{"compound": "V2CoGa", "space_group": "P4/mmm", "method": "DFT (r2SCAN)", "average partial charge on vanadium by Bader partitioning [e]": 0.67, "average partial charge on cobalt by Bader partitioning [e]": -0.71, "average partial charge on gallium by Bader partitioning [e]": -0.64}
{"compound": "Ga₂AuPd₂", "space_group": "P4/mbm", "method": "DFT (r2SCAN)", "average partial charge on palladium by Bader partitioning [e]": -0.43, "average partial charge on gold by Bader partitioning [e]": -0.33, "average partial charge on gallium by Bader partitioning [e]": 0.60}
{"compound": "AlAg₁₁Ca", "space_group": "C2/m", "method": "DFT (r2SCAN)", "average partial charge on calcium by Bader partitioning [e]": 1.47, "average partial charge on silver by Bader partitioning [e]": -0.24, "average partial charge on aluminum by Bader partitioning [e]": 1.20}
{"compound": "SnK₄Cl₆", "space_group": "R3̄c", "method": "r2SCAN+rVV10", "average partial charge on potassium by Bader partitioning [e]": 0.86, "average partial charge on tin by Bader partitioning [e]": 1.28, "average partial charge on chlorine by Bader partitioning [e]": -0.79}
{"compound": "In₂Pt₃Rh", "space_group": "Pmc2₁", "method": "DFT (r2SCAN)", "average partial charge on rhodium by Bader partitioning [e]": -0.27, "average partial charge on platinum by Bader partitioning [e]": -0.55, "average partial charge on indium by Bader partitioning [e]": 0.96}
{"compound": "In₃ZnBa₄", "space_group": "P4/mmm", "method": "DFT (r2SCAN)", "average partial charge on barium by Bader partitioning [e]": 1.10, "average partial charge on zinc by Bader partitioning [e]": -1.03, "average partial charge on indium by Bader partitioning [e]": -1.13}
{"compound": "CaNi4In6", "space_group": "I-42m", "method": "DFT (r2SCAN)", "average partial charge on calcium by Bader partitioning [e]": 1.36, "average partial charge on nickel by Bader partitioning [e]": -0.55, "average partial charge on indium by Bader partitioning [e]": 0.14}
{"compound": "Ni₇Co₂Y₃", "space_group": "R3̄m", "method": "DFT (r2SCAN)", "average partial charge on yttrium by Bader partitioning [e]": 1.57, "average partial charge on cobalt by Bader partitioning [e]": -0.19, "average partial charge on nickel by Bader partitioning [e]": -0.62}